| Crystal | System | Functional | Remark | Smallest bond length d(Ti–Cl) [Å] | Longest Ti-Cl bond distance [Å] | d(Ti–Si_surf) [Å] | Vertical distance above the highest heavy atom of the adsorbate-free surface [Å] |
|---|---|---|---|---|---|---|---|
| Si0.5Ge0.5(100)-2×1 with 1 ML of H (one on every dimer atom) | Ti atom (in Cl3Ti; bonded to 3 Cl, and to Si of the surface) of the adsorbed product of the step Si-H* + TiCl4 → Si-TiCl3* + HCl, coverage 0.82 per nm² | r²SCAN+rVV10 | one random arrangement of the alloy; the product may have lower forms | 2.18 | 2.19 | 2.52 | 2.4 |